Within r²SCAN+rVV10, an N atom (bonded to 2 C, and to Si and Ti of the surface) of intact adsorbed pyridine on bare C54-TiSi2(001) (coverage 0.64 per nm²) (remark: the thin slab distorts; the surface is metastable, as it has a lower form) is found to have a minimum bond distance r_min(N–C) of 1.40 Å, a length of the longest nitrogen–carbon bond of 1.49 Å, a N–Si bond length to the surface of 1.95 Å, a N–Ti bond length to the surface of 2.29 Å and a z coordinate relative to the highest non-hydrogen atom of the slab without adsorbate of 1.5 Å.

Within r²SCAN+rVV10, an N atom (in C6H18HfN3; bonded to 2 C and Hf) of the adsorbed product of the step Hf(NMe2)4 → Hf(NMe2)3* + NMe2* on clean Ru(0001) surface (coverage 0.99 × 10¹⁴ cm⁻²) (remark: the product may have lower forms) is found to have a minimum bond distance r_min(N–C) of 1.44 Å, a length of the longest nitrogen–carbon bond of 1.45 Å, a N–Hf bond length of 2.05 Å and a z coordinate relative to the highest non-hydrogen atom of the slab without adsorbate of 3.9 Å.

An N atom (in C6H18N3Ti; bonded to 2 C and Ti) of the adsorbed product of the step Ti(NMe2)4 → Ti(NMe2)3* + NMe2* on clean Mo(110) surface (coverage 0.89 × 10¹⁴ cm⁻²) was studied in r²SCAN+rVV10 (remark: the product may have lower forms), where its minimum bond distance r_min(N–C) equals 1.44 Å, its length of the longest nitrogen–carbon bond equals 1.45 Å, its N–Ti bond length equals 1.91 Å and its z coordinate relative to the highest non-hydrogen atom of the slab without adsorbate equals 3.7 Å.

Within r²SCAN+rVV10, an N atom (in C8H25N4Sn; bonded to 2 C and Sn, and to Hf of the surface) of reacted Sn(NMe2)4 (turned into C8H25N4Sn (with H from the slab, on Hf and O)) on amorphous HfO2 with 6.7 OH groups/nm² (coverage 0.84 × 10¹⁴ cm⁻²) (remark: one small patch, and a learned potential made the glass; other products may be lower) is found to have a minimum bond distance r_min(N–C) of 1.47 Å, a length of the longest nitrogen–carbon bond of 1.48 Å, a N–Sn bond length of 2.21 Å, a N–Hf bond length to the surface of 2.44 Å and a z coordinate relative to the highest non-hydrogen atom of the slab without adsorbate of -0.7 Å.

Within r²SCAN+rVV10, an N atom (in a molecule with no bond to the surface; bonded to 2 C and Hf; accepting an H bond from O; one of 4 alike) of intact adsorbed Hf(NEt2)4 on α-cristobalite SiO2 (101) with silanol number αOH = 4.9 nm⁻² (single silanols) (coverage 0.61 × 10¹⁴ cm⁻²) (remark: at best metastable, as a reacted form is lower) is found to have a minimum bond distance r_min(N–C) of 1.46 Å, a length of the longest nitrogen–carbon bond of 1.47 Å, a N–Hf bond length of 2.05 Å, a hydrogen-bond distance to the H of the donor O–H group of 2.39 Å and a z coordinate relative to the highest non-hydrogen atom of the slab without adsorbate of 2.7 Å.

Within r²SCAN+rVV10, an N atom (in a molecule with no bond to the surface; bonded to 2 C and Si; accepting an H bond from O) of intact adsorbed SiMe3(NMe2) on amorphous InGaZnO4 with 6.9 OH groups/nm² (coverage 0.86 × 10¹⁴ cm⁻²) (remark: one small patch, and a learned potential made the glass; the surface is metastable, as it has a lower form) is found to have a minimum bond distance r_min(N–C) of 1.46 Å, a length of the longest nitrogen–carbon bond of 1.47 Å, a N–Si bond length of 1.78 Å, a hydrogen-bond distance to the H of the donor O–H group of 1.64 Å and a z coordinate relative to the highest non-hydrogen atom of the slab without adsorbate of 1.2 Å.

An N atom (in C2H6N; bonded to 2 C, and to 2 Cu of the surface) of the adsorbed product of the step SiMe3(NMe2) → SiMe3* + NMe2* on clean Cu(111) surface (coverage 1.14 × 10¹⁴ cm⁻²) was studied in r²SCAN+rVV10 (remark: the product may have lower forms), where its minimum bond distance r_min(N–C) equals 1.46 Å, its length of the longest nitrogen–carbon bond equals 1.47 Å, its shortest N–Cu bond length to the surface equals 2.01 Å, its longest adsorbate–surface N–Cu bond equals 2.02 Å and its z coordinate relative to the highest non-hydrogen atom of the slab without adsorbate equals 1.7 Å.

Within r²SCAN+rVV10, an N atom (in C6H16HfN2; bonded to 2 C and Hf; one of 2 alike) of the adsorbed product of the step O-H* + O-Hf(NEtMe)3* → (O)2Hf(NEtMe)2* + HNEtMe (earlier: Hf(NEtMe)4 binds at O-H and loses NEtMe as HNEtMe) on Si(100)-(2×1), with one OH and one H on each dimer, and every OH on the same side of the row (coverage 0.85 per nm²) (remark: the product may have lower forms) is found to have a minimum bond distance r_min(N–C) of 1.45 Å, a length of the longest nitrogen–carbon bond of 1.46 Å, a N–Hf bond length of 2.01 Å and a z coordinate relative to the highest non-hydrogen atom of the slab without adsorbate of 2.6 Å.

Within r²SCAN+rVV10, an N atom (bonded to 2 C and Ta; one of 3 alike) of intact adsorbed Ta(NMe2)5 on bare RuAl(110) (coverage 1.00 per nm²) (remark: at best metastable, as a reacted form is lower) is found to have a minimum bond distance r_min(N–C) of 1.45 Å, a length of the longest nitrogen–carbon bond of 1.46 Å, a N–Ta bond length of 2.10 Å and a z coordinate relative to the highest non-hydrogen atom of the slab without adsorbate of 3.1 Å.

Within r²SCAN+rVV10, an N atom (bonded to 2 C) of gaseous N,N'-dimethylacetamidine (HMe-amd) (isolated molecule) is found to have a minimum bond distance r_min(N–C) of 1.28 Å and a length of the longest nitrogen–carbon bond of 1.45 Å.

An N atom (bonded to 2 C, and to Si of the surface) of intact adsorbed pyridine on bare β-Si3N4(0001) (coverage 0.67 per nm²) was studied in r²SCAN+rVV10 (remark: the surface is metastable, as it has a lower form), where its minimum bond distance r_min(N–C) equals 1.44 Å, its length of the longest nitrogen–carbon bond equals 1.48 Å, its N–Si bond length to the surface equals 1.75 Å and its z coordinate relative to the highest non-hydrogen atom of the slab without adsorbate equals 0.9 Å.

An N atom (in C4H12N2Ti; bonded to 2 C and Ti, and to Ti of the surface) of the adsorbed product of the step O-H* + O-Ti(NMe2)3* → (O)2Ti(NMe2)2* + HNMe2 (earlier: Ti(NMe2)4 binds at O-H and loses NMe2 as HNMe2) on hydroxylated anatase TiO2(001) at a terminal OH coverage of 4.7 nm⁻² (coverage 0.78 × 10¹⁴ cm⁻²) was studied in r²SCAN+rVV10 (remark: the real surface's full reconstruction is left out; the product may have lower forms), where its minimum bond distance r_min(N–C) equals 1.46 Å, its length of the longest nitrogen–carbon bond equals 1.47 Å, its N–Ti bond length equals 2.03 Å, its N–Ti bond length to the surface equals 2.15 Å and its z coordinate relative to the highest non-hydrogen atom of the slab without adsorbate equals 0.6 Å.

An N atom (bonded to 2 C and Hf) of intact adsorbed Hf(NMe2)4 on clean W(110) surface (coverage 0.88 × 10¹⁴ cm⁻²) was studied in r²SCAN+rVV10 (remark: at best metastable, as a reacted form is lower), where its minimum bond distance r_min(N–C) equals 1.44 Å, its length of the longest nitrogen–carbon bond equals 1.45 Å, its N–Hf bond length equals 2.07 Å and its z coordinate relative to the highest non-hydrogen atom of the slab without adsorbate equals 4.7 Å.

Within r²SCAN+rVV10, an N atom (in C2H7NOZr; bonded to 2 C and Zr, and to Zr of the surface) of the adsorbed product of the step (O)2Zr(NMe2)2* + H2O → (O)2Zr(NMe2)(OH)* + HNMe2 (earlier: Zr(NMe2)4 binds at O-H and loses NMe2 as HNMe2, then the grafted group loses NMe2 as HNMe2 to another O-H) on hydroxylated (-111) face of monoclinic-phase ZrO2 bearing 4.5 bridging OH groups per square nanometer (coverage 0.75 × 10¹⁴ cm⁻²) (remark: the product may have lower forms) is found to have a minimum bond distance r_min(N–C) of 1.46 Å, a length of the longest nitrogen–carbon bond of 1.47 Å, a N–Zr bond length of 2.34 Å, a N–Zr bond length to the surface of 2.32 Å and a z coordinate relative to the highest non-hydrogen atom of the slab without adsorbate of 1.0 Å.

Within r²SCAN+rVV10, an N atom (in C6H19N3Si; bonded to 2 C and Si, and to Ir of the surface) of reacted SiH(NMe2)3 (rearranged) on Ir(111), with a quarter layer of O in fcc hollows (2×2) (coverage 0.98 per nm²) (remark: other products may be lower) is found to have a minimum bond distance r_min(N–C) of 1.48 Å, a length of the longest nitrogen–carbon bond of 1.50 Å, a N–Si bond length of 1.80 Å, a N–Ir bond length to the surface of 2.36 Å and a z coordinate relative to the highest non-hydrogen atom of the slab without adsorbate of 1.2 Å.

An N atom (bonded to 2 C and Al, and to Al of the surface; one of 2 alike) of intact adsorbed Al(NMe2)3 on NiAl(110) (clean surface) (coverage 1.08 × 10¹⁴ cm⁻²) was studied in r²SCAN+rVV10, where its minimum bond distance r_min(N–C) equals 1.47 Å, its length of the longest nitrogen–carbon bond equals 1.48 Å, its N–Al bond length equals 1.99 Å, its N–Al bond length to the surface equals 2.04 Å and its z coordinate relative to the highest non-hydrogen atom of the slab without adsorbate equals 2.4 Å.

Within r²SCAN+rVV10, an N atom (bonded to 2 C and Si) of intact adsorbed SiH(NMe2)3 on adsorbate-free CoSi2(111) cut to expose an intact Si-Co-Si sandwich layer (coverage 0.91 × 10¹⁴ cm⁻²) (remark: at best metastable, as a reacted form is lower) is found to have a minimum bond distance r_min(N–C) of 1.45 Å, a length of the longest nitrogen–carbon bond of 1.46 Å, a N–Si bond length of 1.71 Å and a z coordinate relative to the highest non-hydrogen atom of the slab without adsorbate of 4.4 Å.